Computed values

* rhombohedral ThAc3Cs3Se8 (space group R-3m, #166), at 600 K: r²SCAN+rVV10 phonon thermal conductivity in the a direction inside one 100 nm grain 0.64 W/mK, lattice thermal conductivity along the b axis within a single 100 nm grain 0.64 W/mK, lattice thermal conductivity along the c axis within a single 100 nm grain 0.37 W/mK
* Ca2ZnBiAs (space group P21/m), at 300 K: r²SCAN+rVV10 phonon thermal conductivity in the a direction inside one 100 nm grain 0.85 W/mK, lattice thermal conductivity along the b axis within a single 100 nm grain 1.8 W/mK, lattice thermal conductivity along the c axis within a single 100 nm grain 0.68 W/mK
* BaZnAsF (space group P4/nmm), at 300 K: r2SCAN phonon thermal conductivity in the a direction inside one 100 nm grain 3.4 W/mK, lattice thermal conductivity along the b axis within a single 100 nm grain 3.4 W/mK, lattice thermal conductivity along the c axis within a single 100 nm grain 1.9 W/mK
* MgZnSi2As4 (space group I-4), at 300 K: r2SCAN phonon thermal conductivity in the a direction inside one 100 nm grain 6.5 W/mK, lattice thermal conductivity along the b axis within a single 100 nm grain 6.5 W/mK, lattice thermal conductivity along the c axis within a single 100 nm grain 5.5 W/mK